DFT results

## 3C-gallium phosphide, N_{P}-V_{Ga}, charge -2, spin 1/2, about C1 symmetry, nucleus: P with 3 Ga at 2.33 to 2.37 Å, 3.44 Å from the atom with the most spin
PBEsol on HSE06 geometries results
remark: the isotropic part lacks core polarization; in a test radical the isotropic part was over 25% off the all-electron value
isotropic component of the phosphorus-31 hyperfine tensor: 375 MHz
b(³¹P) (A∥ = a + 2b): 77.1 MHz